First-principles data

Q: What does DFT-PBEsol give for OsAl2 [I4/mmm] (+0.8% biaxial strain in the (001) plane)?
A: The lowest zone-center optical phonon frequency (negative if imaginary) is 244.1 cm^-1.